DFT results

compound  symmetry  case  functional  remark  result  observed
HfMgO$_6$Sc$_2$  R3, rhombohedral  -  vdW-DF2  -  E$_{form}$ -3.75 eV atom⁻¹  -
zinc sulfide (ZnS)  I4/m, tetragonal  -  SevenNet-l3i5 (machine-learned potential)  -  E$_{form}$ -0.68 eV atom⁻¹  ZnS (sphalerite, F-43m): formation enthalpy = -206 kJ/mol (298 K)
ordered GeS$_{1.5}$Te$_{0.5}$  P3m1, trigonal  -  rVV10  -  E$_{form}$ -0.19 eV atom⁻¹  -
AgZr2Sn  I4/mmm  -  r²SCAN  -  average volume per atom 20.9 Å³ per atom  -
NaRbBi2Se4  C2  -  r²SCAN  -  CBM effective mass 0.40 mₑ  -
AgPt$_2$Sn  Fm$\bar{3}$m, cubic  -  HSE  -  E$_{form}$ -0.35 eV atom⁻¹  -
Co4Ni4AsP3  I4mm  -  r2SCAN+rVV10  -  E$_{form}$ -0.41 eV atom⁻¹  -
aluminum nitride (AlN)  P6$_3$/mmc, hexagonal  -  HSE06+BSE  -  refractive index at 589 nm including excitonic effects 2.421  AlN (wurtzite, P63mc): refractive index = 2.15 (300 K, infrared)
barium hafnium sulfide (BaHfS$_3$)  Cmmm, orthorhombic  -  r²SCAN  -  average volume per atom 25.0 Å³ per atom  -
CaMgTl$_2$  Fm$\bar{3}$m, cubic  -  GGA-PBEsol  -  average volume per atom 25.3 Å³ per atom  -
Au$_2$NbZn$_3$  P4/mmm, tetragonal  -  r²SCAN  -  average volume per atom 15.7 Å³ per atom  -
Ni$_4$W  I4/mmm, tetragonal  -  GGA-PBEsol  -  polycrystalline shear wave velocity 2.811 km/s; Debye temperature from elastic constants 415.8 K  -
Na4GaICl4  C2/m  -  GGA-PBEsol  -  Hill shear modulus 11.55 GPa; Young's modulus (Voigt–Reuss–Hill average) 29.67 GPa; frequency of the highest optical mode at Γ in the computed cell 194.4 cm-1; ΔE$_{mix}$ vs. C2/m Na$_4$GaI$_5$ and C2/m Na$_4$GaCl$_5$ 24.94 meV/atom; ν (Hill average) 0.285; longitudinal wave velocity of the polycrystalline aggregate 3.666 km/s  -
ordered BeSn$_{0.5}$Si$_{0.5}$As$_2$  I$\bar{4}$, tetragonal  -  GGA-PBEsol  doubtful  mean high-frequency relative permittivity 12.36; polarization-averaged long-wavelength refractive index 3.515  -
CuAu-ordered copper indium sulfide  P$\bar{4}$m2, tetragonal  ε$_{biax}$ = +1% in the (001) plane  DFT-LDA  -  lowest zone-center optical phonon frequency (negative if imaginary) 68.30 cm-1  -
O$_2$SnV  R$\bar{3}$m, rhombohedral  -  SevenNet-l3i5 (machine-learned potential)  without LO-TO splitting  top zone-centre optical mode 496 cm-1  -
Au$_5$LaZn  I$\bar{4}$m2, tetragonal  -  GGA-PBEsol  -  incompressibility 128 GPa  -
Co$_6$HfNbSc$_4$  I4/mmm, tetragonal  -  SevenNet-0 (machine-learned potential)  without LO-TO splitting  top zone-centre optical mode 207 cm-1  -
Ga$_2$IrRu  P4/mmm, tetragonal  -  DFT-LDA  doubtful  ⟨v$_F$⟩ 4.947 10⁵ m/s  -
CuPdSn$_4$  P4/mmm, tetragonal  -  MACE-MPA-0 (machine-learned potential)  -  frequency of the highest optical mode at Γ in the computed cell 138.1 cm-1  -
Ag$_2$Cl$_6$InNa  R3, rhombohedral  ε$_{biax}$ = -4.5% in the (0001) plane  r²SCAN  -  average volume per atom 23.5 Å³ per atom  -
ordered Ag$_2$In$_{0.5}$Ga$_{0.5}$O$_4$  I$\bar{4}$, tetragonal  -  DFT-LDA  doubtful: it includes the strain energy of another functional's geometry  E$_{form}$ -0.75 eV atom⁻¹  -
ordered TiSi$_{0.75}$Ge$_{0.25}$S  I$\bar{4}$2m, tetragonal  -  AM05  doubtful: it includes the strain energy of another functional's geometry  E$_{form}$ -1.08 eV atom⁻¹  -
BiKTe$_2$  R$\bar{3}$m, rhombohedral  -  DFT-LDA  -  calculated band-gap energy 1.11 eV  -
ordered BeZn$_{1.5}$Cd$_{0.5}$SeTe$_2$  C2, monoclinic  +1% [100] uniaxial strain  r²SCAN  -  average volume per atom 25.6 Å³ per atom  -
Ti2VAg  P42/mmc  -  HSE  -  average volume per atom 15.7 Å³ per atom  -
AsRu$_2$SiY  I4mm, tetragonal  -  GGA-PBEsol  -  density of electronic states g(E) within roughly 0.2 eV on either side of the Fermi level 0.351 states/eV per atom; Hill shear modulus 89.14 GPa; Young's modulus (Voigt–Reuss–Hill average) 226.4 GPa; C$_{11}$ 286.8 GPa; C$_{12}$ 123.8 GPa; C$_{13}$ 100.1 GPa  -
Ru2Ni2GeSi  P4mm  -  MACE-MPA-0 (machine-learned potential)  -  Hill shear modulus 48.12 GPa; Young's modulus (Voigt–Reuss–Hill average) 132.8 GPa; C$_{11}$ 206.9 GPa; C$_{12}$ 196.8 GPa; C$_{13}$ 132.4 GPa; C$_{33}$ 321.4 GPa  -
ordered Mg$_{0.4}$Hg$_{0.4}$Zn$_{0.2}$S  R3m, rhombohedral  constrained to the Cd$_2$Hg$_2$ZnS$_5$ lattice  HSE  -  calculated lowest direct bandgap 1.396 eV  -
CuHfMn$_3$Zn  R3m, rhombohedral  -  N12  -  density of electronic states g(E) within roughly 0.2 eV on either side of the Fermi level 0.938 states/eV per atom  -
As$_2$In$_4$NP  R3m, rhombohedral  -2% [1$\bar{1}$00] uniaxial strain  DFT-LDA  -  average volume per atom 23.4 Å³ per atom  -
TiW2NbC2  Pm  -  HISS  -  density of electronic states g(E) within roughly 0.2 eV on either side of the Fermi level 0.283 states/eV per atom  -